Calculations on an isolated Ru adatom on W(110) with 25% Ta in the top layer with r2SCAN+rVV10 (remark: the added element's arrangement is assumed) yield a distance to the closest W atom at the energetically most favorable site of 2.41 Å, a vertical adatom height in the most favourable adsorption site, referenced to the clean surface's outermost atom of 1.71 Å, a Bader charge q in the most favorable site of -0.71 e and an abs(ms) of the adatom from Hirshfeld partitioning, lowest-energy adsorption site of 0.00 μB.